[r2SCAN] ZrSi2C3 [I-4m2, no. 119]: effective mass of electrons = 0.29 m_0
[MACE-MPA-0 (machine-learned potential)] AlCu3S4 [I-42m, no. 121]: mean atomic volume = 18.4 Å^3/atom
[PET-OMat-S (machine-learned potential)] AlNi7 [I4/mmm, no. 139], (100) biaxial strain, ε∥ = +1.5%, ε⊥ = 0: wavenumber of the lowest-lying optical phonon at the Brillouin zone centre (negative if imaginary) = 137.9 cm^-1
[r2SCAN] zircon-type lutetium orthovanadate [I41/amd, no. 141], -1% strain applied along the [110] axis: average lateral strain = 0.397 %
[r2SCAN] InScTe2 [P63/mmc, no. 194]: ΔHf = -1.00 eV/atom
[SevenNet-0 (machine-learned potential)] Ti2CN [P-3m1, no. 164]: ΔHf = -1.37 eV/atom
[BEEF-vdW] LiH2I [Pmmn]: wavenumber of the lowest-lying optical phonon at the Brillouin zone centre (negative if imaginary) = -178.3 cm^-1
[AFQMC] CaSbAsO6 [P312, no. 149]: cohesive energy = 4.691 eV/atom